formula & space group & case & method & remark & reduction in lattice thermal conductivity at 300 K [%] & defect contribution to the thermal resistivity at 300 K [m K/kW] \\
\hline
3C-SiC & No. 216 & $\mathrm{O_{C}}$ center, charge state +2, free-carrier scattering neglected, defect concentration 1 × 10²⁰ cm⁻³ & HSE06 (partly with r2SCAN force constants) + T-matrix and Boltzmann transport & the same calculation in r2SCAN missed its lab check on dopants that give free carriers; the defect's scattering is probably a little low; may not be converged in the phonon mesh & 44 & 1.4 \\
wurtzite AlN & No. 186 & $\mathrm{S_{N}}$ center, charge state +1, free-carrier scattering neglected, defect concentration 1 × 10²⁰ cm⁻³, directionally averaged & HSE06 (partly with r2SCAN force constants) + T-matrix and Boltzmann transport & the same calculation in r2SCAN missed its lab check on dopants that give free carriers; the defect's scattering is probably a little low & 43 & 2.3 \\